Sc2Ge4InGaTe10 in P3m1 was studied in DFT-LDA (remark: doubtful: it includes the strain energy of another functional's geometry), where its mixing enthalpy with respect to P3m1 ScGe2InTe5 and P3m1 ScGe2GaTe5 equals 1.363 meV per atom.